First-principles data

Crystal  Space group  Method  Result
ThSrBa₂Te₇  Imm2  r2SCAN+rVV10  band center ε_5s − E_VBM of occupied Te states -10.33 eV; Te 5p orbital occupancy per atom 4.7; band center ε_5p − E_VBM of occupied Te states -1.92 eV
InCu₃Ni₄  Pmma  DFT (r2SCAN)  volume 11.9 A^3/atom